{"compound": "shorted capacitor of wurtzite Al0.67Sc0.33N (0001) on Ti-ended TiN(111) and under Al(111)", "system": "8 cation planes thick, ordered alloy with zigzag chains of the rarer cation, rock-salt TiN and fcc Al strained to fit the film, abrupt single-domain model, polarized away from the top interface", "method": "r2SCAN+rVV10", "remark": "not checked against measurements", "mean out-of-plane polar shift between the cation and anion sublattices in the bulk [Å]": 0.50}
{"compound": "transition state of the gas-phase reaction Si(CH3)3(NHSi(CH3)3) + Si(OH)(OSiH3)3 → Si(CH3)3(OSi(OSiH3)3) + Si(CH3)3(NH2)", "system": "singlet path; second reactant: a molecular model of a lone silanol; surface modeled: silica", "method": "ωB97X-D3(BJ)", "interatomic distance R(Si-N) of the cleaving bond [Å]": 1.89, "Mayer bond order of the breaking Si–N bond": 0.78, "interatomic distance R(H-O) of the cleaving bond [Å]": 1.72, "Mayer bond order of the breaking H–O bond": 0.10, "length of the forming Si–O bond [Å]": 2.29, "Mayer bond order of the forming Si-O bond": 0.31}
{"compound": "clean amorphous InGaZnO₄ surface", "system": "N atom (bonded to 2 C and Ti; one of 2 alike) of intact adsorbed Ti(NMe2)4, coverage 0.86 per nm²", "method": "PBEsol ΔSCF on r2SCAN+rVV10 geometries", "remark": "not checked against measurements; one small patch, and a learned potential made the glass; at best metastable, as a reacted form is lower", "ΔEB(N 1s) relative to N bound to 2 C and Ti in TDMAT vapor [eV]": 0.59}
{"compound": "B2 MgRh", "system": "r2SCAN structure", "method": "r2SCAN", "average Fermi velocity [×10⁵ m/s]": 8.17}
{"compound": "Mo(110) with adsorbed CHCHCHCHCHO", "method": "r2SCAN+rVV10//rev-vdW-DF2", "remark": "the same calculation in rev-vdW-DF2 missed its lab check", "ΔEf (vs. CH₄(g), H₂O(g), H₂(g)) [eV]": 3.30}
{"compound": "gaseous bis(acetylacetonato)palladium (Pd(acac)2)", "system": "C atom (bonded to O and 2 C; one of 4 alike), isolated molecule", "method": "r2SCAN+rVV10", "length of the C–O bond [Å]": 1.27, "lower end of the C–C bond-length range [Å]": 1.40, "max. C-C bond distance [Å]": 1.50}
{"compound": "zinc-doped HfO₂, monoclinic P21/c polymorph, 9.38% cation-site substitution, 4.69% of O sites vacant as compensation", "system": "stress-free, one quasi-random Hf29Zn3O61 cell", "method": "r2SCAN+rVV10", "Born effective charge Z* of Zn (average) [e]": 2.44, "Born effective charge Z* of Hf (average) [e]": 5.04, "Born effective charge Z* of O (average) [e]": -2.52}
{"compound": "amorphous MoO3 with 4.1 OH per nm² (a model of molybdenum's native oxide)", "system": "reaction [C2H3O2]* + Ru(tmm)(CO)3 → [C2H3O2]Ru(tmm)(CO)2* + CO (Ru(tmm)(CO)3 = tricarbonyl(trimethylenemethane)ruthenium) at a full inhibitor layer of acetic acid (bound by AcOH + OH* → C2H3O2* + H2O; 4.1 per nm²), 1.46 nm² cell, gas at 10 Pa", "method": "transition-state theory on HSE06-D3(BJ)//r2SCAN+rVV10", "remark": "not checked against measurements; a structure isn't fully relaxed; from a constrained structure, not a true saddle; one patch of a glass that a learned potential made; the reference layer relaxed to a lower form; with estimated vibrations", "log10 of the net turnover frequency in s⁻¹ at 150 °C, neglecting competing reactions": -19.8, "log10 of the net turnover frequency in s⁻¹ at 250 °C, neglecting competing reactions": -16.1, "log10 of the net turnover frequency in s⁻¹ at 350 °C, neglecting competing reactions": -13.6}
{"compound": "gaseous GaEt", "system": "name: ethylgallium", "method": "ωB97M-V//ωB97X-D3(BJ)", "vertical ionization energy [eV]": 7.60}
{"compound": "hydrogen interstitial near the heterointerface of an amorphous HfO₂ film on amorphous SiO₂", "system": "0.8 Å into the amorphous SiO2 from interface 1, bonded to 1 O at charge +1, bonded to 1 Hf at charge -1", "method": "HSE06", "remark": "one site in one model; the H stays a proton, with its electrons on the stack's own atoms; this method missed its lab check", "isotropic 177Hf hyperfine splitting constant of the atom bearing the most spin density, in the 0 charge state [MHz]": 244.4}
{"compound": "Al(CH3)2Cp adsorbed on Al/Co-terminated CoAl(110)", "method": "r2SCAN+rVV10//rev-vdW-DF2", "remark": "the same calculation in rev-vdW-DF2 missed its lab check; some starts fell apart, so it may be short-lived; the slab's lower magnetic state isn't used", "formation energy (against Al(CH3)2Cp(g)) [eV]": -2.41, "formation energy (reference species: Al(s), CH₄(g), H₂(g)) [eV]": 5.48}
{"compound": "isolated system of one neutral iron atom and one neutral platinum atom", "system": "lowest electronic state found, positive if the Pt end is positive", "method": "scalar-relativistic r2SCAN", "dipole moment with the atoms 0.3 Å apart [D]": -0.76, "dipole moment with the atoms 0.35 Å apart [D]": -1.95, "dipole moment with the atoms 0.4 Å apart [D]": -0.12, "dipole moment with the atoms 0.45 Å apart [D]": 1.00, "dipole moment with the atoms 0.5 Å apart [D]": 3.22, "dipole moment with the atoms 0.6 Å apart [D]": 0.06}
{"compound": "lithium- and silicon-codoped wurtzite GaN, with 8.33% and 16.7% of cation sites occupied, respectively", "system": "stress-free, one quasi-random Ga36Si8Li4N48 cell", "method": "PBEsol", "remark": "not checked against measurements", "ε11^S (static, ⊥ c)": 10.24, "static k value along c at fixed strain": 10.95}
{"compound": "gaseous PCl2(NCO)", "system": "name: dichloro(isocyanato)phosphine", "method": "ωB97M-V//ωB97X-D3(BJ)", "Cl(3p) character of the hole left by vertical ionisation [%]": 32, "P(3p) character of the hole left by vertical ionisation [%]": 27, "P(3s) character of the hole left by vertical ionisation [%]": 18, "N(2p) character of the hole left by vertical ionisation [%]": 14, "O(2p) character of the hole left by vertical ionisation [%]": 6, "√⟨r²⟩ of the orbital emptied upon vertical ionization [Å]": 2.0}
{"compound": "a free-standing (100) film of 6 cation layers cut from antipolar orthorhombic (Pbca) ZrO2", "system": "indexed on a 10.1 × 5.3 × 5.1 Å cell, with 4 H2O taken up on each face per 27 Å² cell", "method": "r2SCAN+rVV10", "remark": "not checked against measurements", "energy with respect to the bulk monoclinic (P21/c) phase and isolated H₂O at 0 K [meV per cation]": -255.0, "bulk energy of the parent phase with respect to monoclinic P21/c bulk [meV per cation]": 21.0}
{"compound": "gas-phase dissociative ionization e⁻ + Htriaz → (CH3)2CHNN + NHiPr⁺ (rearranged) + 2 e⁻", "system": "parent molecule: 1,3-diisopropyltriazene", "method": "PBE0-D3(BJ)//ωB97X-D3(BJ)", "0 K thermochemical threshold energy [eV]": 6.83}
{"compound": "alpha-cristobalite SiO₂ (101) surface, single silanol coverage 4.9 /nm²", "system": "reaction Sn-O-H* + HfCl4 → Sn-O-HfCl3* + HCl (next cycle's ligand exchange; following O-H* + SnCl4 → O-SnCl3* + HCl and then O-SnCl3* + H2O → O-SnCl2(OH)* + HCl and then O-SnCl2(OH)* + H2O → O-SnCl(OH)2* + HCl and then O-SnCl(OH)2* + H2O → O-Sn(OH)3* + HCl; the grafted Sn is bonded to one O and one OH of the surface), 1.63 nm² cell", "method": "r2SCAN+rVV10", "remark": "not checked against measurements", "binding energy before reaction (negative if bound) [eV]": -1.82, "overall reaction energy, from separated reactants to separated products [eV]": -0.33, "ΔE_rxn from the separated reactants to the separated products, at the most favourable site found [eV]": -0.61, "energy of reaction from isolated reactants to adsorbed products, before any product desorbs [eV]": -0.76, "desorption energy of the gas-phase product [eV]": 0.42}
{"compound": "adsorbate-free TiN(100) paired with non-crystalline Al₂O₃ bearing 7.2 OH per square nanometre", "system": "initial uptake of bis(tert-butylimido)bis(dimethylamido)molybdenum after the inhibitor butanal (100 Pa; a layer with a one-molecule gap in each cell wherever it stays), precursor at 10 Pa", "method": "transition-state theory on rev-vdW-DF2//r2SCAN+rVV10 (no better than guessing on published processes)", "remark": "this method missed its lab check on sticking probabilities; first steps on ideal surfaces, not a film's selectivity; one patch of a glass that a learned potential made; the limits are for a further step that takes 1 s or no time; the slab has a lower form; this approach missed its lab check on selectivity; uptake on Al2O3 is rough; uptake on TiN(100) is rough", "lower bound on log₁₀(r_TiN(100)/r_Al₂O₃) at 250 °C": -29.5, "lower bound on log₁₀(r_TiN(100)/r_Al₂O₃) at 350 °C": -26.8, "upper-bound log10 uptake-rate ratio TiN(100)/Al₂O₃ at 250 °C": -28.2, "upper-bound log10 uptake-rate ratio TiN(100)/Al₂O₃ at 350 °C": -23.5}
{"compound": "breaking of the Si-N bond by HF₂⁻(aq) in SiN_x modeled as the cluster SiF₃-NHSiH₃", "system": "3 further explicit waters, etchant at 1 mol/L, associative path", "method": "ωB97M-V/SMD//B3LYP-D4", "remark": "this method missed its lab check; the vibrations don't confirm a saddle", "electronic energy of the Si–F bond-forming first transition state with respect to the separated reactants [kJ mol⁻¹]": -32.6}
{"compound": "clean C54-TiSi₂(001) surface", "system": "reaction [C6H6N]* + Ru(tmm)(CO)3 → [C6H6N]Ru(tmm)(CO)2* + CO (Ru(tmm)(CO)3 = tricarbonyl(trimethylenemethane)ruthenium) at a full inhibitor layer of aniline (bound by aniline → C6H6N* + H*; 4.5 per nm²), 1.57 nm² cell, gas at 10 Pa", "method": "transition-state theory on r2SCAN+rVV10", "remark": "not checked against measurements; from a constrained structure, not a true saddle; the slab has a lower form; with estimated vibrations", "log10(ν / s⁻¹) of the reaction out of the adsorbed state at 250 °C": 11.4, "log10(k/s⁻¹) from the adsorbed state at 250 °C": -50.0}
{"compound": "amorphous Ga₂O₃", "system": "Ga atom (bonded to 5 O; 2.96 Å from the defect) at interstitial H (charge -1; as H on metal; nearest metals Ga at 1.6 Å, Ga at 2.4 Å, Ga at 2.6 Å, Ga at 2.9 Å and Ga at 2.9 Å)", "method": "r2SCAN", "remark": "such values missed their lab check; a learned potential made the glass; the structure isn't a minimum in HSE06; usually not the lowest form at this charge", "C_Q (e²qQ/h) of ⁷¹Ga [MHz]": 5.7, "quadrupolar asymmetry parameter ηQ": 0.87}
{"compound": "β-Si3N4(0001) with 6.0 NH2 and 6.0 NH per nm²", "system": "N atom (in C2H10HfN3; bonded to 2 H and Hf; one of 2 alike) of the adsorbed product of the step N-Hf(NH2)(NMe2)2* + NH3 → N-Hf(NH2)2(NMe2)* + HNMe2 (earlier: Hf(NMe2)4 binds at N-H and loses NMe2 as HNMe2, then NH3 replaces the grafted group's NMe2 with NH2, releasing HNMe2), coverage 0.67 per nm²", "method": "PBEsol ΔSCF on r2SCAN+rVV10 geometries", "remark": "its lab check passed, but had no case like this; the product may have lower forms", "N 1s core ionization energy (relative to the vacuum level of the surface with no adsorbate, calibrated using one experimental peak) [eV]": 401.09, "nitrogen 1s core-electron binding energy shift (ΔCEBE) from the same level in the substrate [eV]": 0.54}
{"compound": "cubic Cu (copper)", "space_group": "Fm3̄m, No. 225", "system": "[010]-oriented step edge on the (100) face, unreconstructed, one layer high", "method": "r2SCAN+rVV10 on rescaled PBEsol geometries", "remark": "this method missed its lab check", "step energy anisotropy β(this step)/β(step ∥ [011])": 1.30, "line energy of an isolated step (extrapolated from terraces 5.4 to 12.5 Å wide) [meV/Å]": 90.1}
{"compound": "vapor-phase conversion of In(CH₃)₃ and SiH₂Cl₂ into In(CH₃)₂Cl and SiH₂ClCH₃ by exchange of ligands", "method": "ωB97X-D3(BJ)", "In–Cl internuclear separation for the new bond in the first-listed product [Å]": 2.36, "In-Cl Mayer BO (bond formed, product 1)": 0.92, "net atomic charge of In in the first product by Hirshfeld partitioning [e]": 0.62, "length of the newly formed Si–C bond in the second product [Å]": 1.86, "Mayer bond order between the newly bonded Si and C atoms in the second product": 1.13, "charge on the silicon centre in the second product by Hirshfeld partitioning [e]": 0.35}
{"compound": "Zr(NEtMe)4 adsorbed on bare NiSi(010), in the setting Pnma, whose b is the shortest axis", "system": "coverage 0.44 per nm², intact", "method": "r2SCAN+rVV10", "remark": "partly dissociated, with a bond stretched by over 18%; the thin slab distorts; the surface is metastable, as it has a lower form", "Q_Bader(adsorbate), net [e]": -0.37, "adsorption-induced work function change [eV]": -1.12}
{"compound": "TaN", "space_group": "P-6m2", "system": "WC-type structure", "method": "PBEsol", "a-axis length [Å]": 2.925, "lattice constant c [Å]": 2.872}
{"compound": "cubic CoSi₂ (cobalt disilicide)", "space_group": "Fm3̄m, No. 225", "system": "isolated 3.1 nm thick (100) slab, 23 atomic layers, both faces Si-terminated", "method": "r2SCAN", "remark": "this method missed its lab check on elements' work functions", "work function [eV]": 4.81}
{"compound": "Y-substituted GaN in the layered hexagonal phase, kept flat, with Y at 16.7% cation-site occupancy", "system": "clamped to the wurtzite phase's (0001) plane at 0% biaxial strain, one quasi-random Ga40Y8N48 cell", "method": "r2SCAN", "remark": "not checked against measurements", "energy relative to the wurtzite film [meV per formula unit]": 439.5}
{"compound": "aqueous [Mo(NH3)(OH)(H2O)4]²⁺", "system": "octahedral, quartet", "method": "ωB97M-V/SMD//B3LYP-D4 with no outer waters", "HOMO energy level (E_HOMO) [eV]": -8.352, "lowest virtual orbital energy εL (possibly a diffuse state) [eV]": 0.346, "solvation energy from a continuum solvent model [kJ mol⁻¹]": -936.1, "dipole moment (origin at the center of mass) [D]": 7.11}
{"compound": "fluorine-terminated rutile SnO₂(110) at 9.3 F nm⁻²", "system": "reaction Sn* + 4 F* + 2 HCl(g) → Sn vacancy + SnF2Cl2(g) + 2 HF(g) at a top Sn atom (originally bonded to 5 O and 1 F), 1.29 nm² cell", "method": "RPBE//r2SCAN+rVV10", "remark": "r2SCAN+rVV10 missed its lab check on which materials etch; sensitive to the slab's thickness", "overall reaction energy per atom removed [eV]": 1.93}
{"compound": "Si(100) 2×1 with both atoms of every dimer bearing one H", "system": "etch step H2O2(g) → H2O (near the surface, with no covalent bond to it) + O (on the site's own Si and its neighbour Si), with the surface's Si-Si (the named bond) parted (the first reaction of H2O2 near the Si-Si dimer bond of (*Si)2(*SiH)Si(OH)), 1.18 nm² cell", "method": "ωB97M-V//r2SCAN+rVV10", "remark": "r2SCAN+rVV10 missed its lab check on barriers; another bond may react more easily", "activation barrier relative to the adsorbed state [eV]": 1.19, "relative energy of the transition state, with the separated reactants as zero [eV]": 0.77, "reverse barrier [eV]": 6.67}
{"compound": "a-Si₄O₅N₂", "system": "one Cl2 molecule", "method": "transition-state theory on r2SCAN on r2SCAN+rVV10 geometries", "remark": "not checked against measurements; a learned potential made the glass; for the intact gas, which may also react with the glass; uncertain by an order of magnitude or more; a real film may be far more permeable", "log10 of the permeability coefficient in mol/(m·s·Pa) at infinite dilution and 25 °C, median over 5 simulation cells": -71.6, "log10 of the permeability coefficient in mol/(m·s·Pa) at infinite dilution and 200 °C, median over 5 simulation cells": -51.3, "log10 of the permeability coefficient in mol/(m·s·Pa) at infinite dilution and 400 °C, median over 5 simulation cells": -40.9, "log10 of the permeability coefficient in mol/(m·s·Pa) at infinite dilution and 900 °C, median over 5 simulation cells": -30.3}